We ran r2SCAN+rVV10 on SiAsSe (space group P-1) and found that its net spin moment is 0.0 μ_B/atom.
When the (105) facet of YCo2B2 (space group I4/mmm) (ISPIN = 1) is calculated with r2SCAN meta-GGA, the surface energy per unit area is 2.3 J/m^2.
We ran Meep, on r2SCAN+U with the gap of HSE06 on double perovskite Ca2FeWO6 and found that its wire-grid polarizer extinction ratio at 365 nm is 0.8 dB and its wire-grid polarizer transmittance at 365 nm is 95 %.
We ran Boltzmann equation in r2SCAN, with Ba's mass set to 20 on BaGa2SiS6 (space group P1) (temperature: 300, grain: 20, mass of: Ba, mass: 20.0) and found that its average lattice thermal conductivity at 300 K (BTE, r2SCAN) with the atomic mass of one element changed is 1.79 W m-1 K-1, its largest principal value of the r2SCAN BTE lattice thermal conductivity tensor at 300 K with the mass of one element artificially altered is 1.85 W m-1 K-1, its κ_lat along the lowest-conductivity axis (T = 300 K, BTE, r²SCAN, mass of one atomic species changed) is 1.68 W m-1 K-1, its lattice thermal conductivity anisotropy κ_max/κ_min at 300 K with one element's mass changed (BTE, r2SCAN) is 1.10, its direction-averaged κ_L at 300 K without isotope scattering (r2SCAN phonon BTE, modified atomic mass for one element) is 1.81 W m-1 K-1 and its mean relative phonon linewidth at 300 K (BTE, r2SCAN, one element's mass changed) is 1.82 %.
When Sr5V3O13 (space group P63/m) is calculated with r2SCAN meta-GGA, the D_calc is 4.07 g/cm^3, the energy relative to the most stable decomposition products is 20 meV per atom and the cohesive energy E_c is 5.89 eV atom⁻¹.
When In2V2O7 (space group C2/m) is calculated with r2SCAN meta-GGA (remark: the magnetic order is undecided), the net spin moment is 0.2 μ_B/atom.
We ran r2SCAN meta-GGA on Al2Te3 (space group Cc) and found that its κ_L along the highest-κ direction at 300 K (r2SCAN, BTE) is 4.26 W m-1 K-1.
We ran a calculation of effective masses (r2SCAN on HSE06's structure, without spin-orbit coupling) on In2AlN3 (space group Cmc21) and found that its splitting between the top two valence bands at the VBM is 0.01 eV.
When ilmenite-type MgGeO3 (temperature: 300, grain: 20) is calculated with Boltzmann equation in the hybrid HSE06, the average lattice thermal conductivity at 300 K from the Boltzmann transport equation (HSE06) is 16.29 W m-1 K-1, the lattice thermal conductivity along the least conductive direction at 300 K (BTE, HSE06) is 13.92 W m-1 K-1, the κ_L anisotropy (max/min) at 300 K from the HSE06 phonon BTE is 1.26, the phonon ⟨Γ/ω⟩ at 300 K (HSE06, BTE) is 1.21 %, the relative coherence contribution to the lattice thermal conductivity at 300 K (BTE, HSE06) is 2.30 % and the isotropically averaged κ_ph for 20 nm grains at 300 K at the HSE06 level is 5.62 W m-1 K-1.
When Ta2Re (space group P-3m1) is calculated with Ziman's formula (on r2SCAN's electron-phonon coupling, with PBEsol's spin-orbit correction), the d ln ρ_e-ph/dT at T = 300 K (r2SCAN, SOC-corrected where applicable) is 0.363 % per K.
We ran phonons alone in r2SCAN, at 300 K on Sc4AsS3 (space group Cmmm) (spin-orbit: if heavy) and found that its intrinsic (phonon-limited) resistivity ρ at 300 K is 27.12 μΩ-cm and its electron mean free path λ at 300 K (r2SCAN, with any SOC correction) is 4.5 nm.
When Ca2ZrO4 (space group P4122) is calculated with r2SCAN meta-GGA, the V/N is 15 Å3/atom.
We ran r2SCAN meta-GGA on η2-CuAl (space group C2/m) and found that its D_calc is 5.49 g/cm^3, its energy relative to the most stable decomposition products is -13 meV per atom, its cohesive energy E_c is 3.98 eV atom⁻¹ and its DOS at E_F is 0.19 per eV per atom. In experiments on it, the density is 5.31 g/cm³ (η).
When PtGeS (space group Pca21) is calculated with r2SCAN meta-GGA, the static dielectric constant κ is 21.
We ran r2SCAN meta-GGA on Ca2Hf7O16 (space group R-3) and found that its maximum phonon frequency ω_max at the Gamma point (no NAC) is 799 1/cm, its dS/dΩ of the strongest Raman line within 120–400 cm⁻¹ is 48.1 10⁻⁹ per cm and steradian, its peak area of the strongest Raman mode in the 120–400 cm⁻¹ region normalized to the area of the entire spectrum is 14 % and its combined scattering efficiency of all Raman peaks from 120 to 400 cm⁻¹ (longitudinal optical phonons omitted) is 240.7 10⁻⁹ per cm and steradian.
When KNbO(P2O7) (space group P21/c) is calculated with r2SCAN meta-GGA, the compression modulus is 33 GPa.
When SrZnOSe (space group P63mc) (temperature: 300) is calculated with Boltzmann equation in PET-MAD, on a structure that the potential relaxed and DFT didn't, the ratio of coherences' conductivity κ_C to total lattice thermal conductivity at 300 K (Boltzmann equation, machine-learned force field) is 1.41 %, the relative weight of the four-phonon channel in the scattering of phonons that carry heat, from MLIP-based Boltzmann transport at 300 K is 9.3 %, the Λ_50 at 300 K (phonon BTE, MLIP) is 19.1 nm, the lattice contribution to the a-axis thermal conductivity at 300 K (MLFF + BTE) is 5.94 W m-1 K-1, the bb component of the lattice thermal conductivity tensor at 300 K (BTE with MLIP force constants) is 5.94 W m-1 K-1 and the c-axis lattice thermal conductivity at 300 K from the Boltzmann transport equation with a machine-learned potential is 3.50 W m-1 K-1.
We ran HSE06 hybrid DFT on NiAs-type MgSe (space group P63/mmc) (temperature: 300) and found that its κ_ph at 300 K along the most thermally conductive direction, from the BTE at the HSE06 level is 5.85 W m-1 K-1, its mean phonon thermal conductivity κ_ph at 300 K for isotopically pure material (Boltzmann transport, HSE06) is 4.81 W m-1 K-1, its HSE06-BTE ratio of four-phonon to total scattering for heat-conducting modes at T = 300 K is 8.8 %, its mean free path above which phonons carry half of the heat at 300 K (Boltzmann transport, HSE06) is 11.0 nm, its a-axis lattice thermal conductivity at 300 K (BTE, HSE06) is 4.08 W m-1 K-1 and its b-axis lattice thermal conductivity at 300 K (HSE06, phonon BTE) is 4.08 W m-1 K-1.
We ran r2SCAN meta-GGA on PbSc3N2 (space group P63/mmc) and found that its calculated energy band gap is 0.0 eV.
We ran HSE06 hybrid DFT on AgZn2AlTe4 (space group I-42m) and found that its net spin moment is 0.0 μ_B/atom.
We ran r2SCAN meta-GGA on PrTiN2 (space group Pmmn) (remark: 4f moments left out) and found that its net spin moment is 0.0 μ_B/atom.
We ran r2SCAN+rVV10 on ordered HgTe0.8Se0.2 (space group R3m) and found that its ΔE_f is -0.2 eV atom⁻¹.
When Na3BiO4 (space group P2/c) is calculated with r2SCAN meta-GGA, the G is 45 GPa and the E is 111 GPa.
We ran AMSET without the carriers' screening of phonons (r2SCAN's bands fitted to HSE06's, with spin-orbit coupling) on AlSe (space group P63/mmc) and found that its AMSET electron drift mobility at T = 600 K is 42 cm2/V·s, its AMSET power factor at 600 K and optimal electron doping is 19.6 μW/(cm K²), its thermoelectric power from AMSET for 10¹⁹ electrons/cm³ at 600 K is -402 μV/K, its peak n-type ZT at 600 K with an assumed lattice thermal conductivity is 0.77, its μ_e (AMSET, 600 K, second-best axis) is 43 cm2/V·s and its polar optical phonon scattering rate of electrons in the pure crystal at 600 K is 77.7 per ps.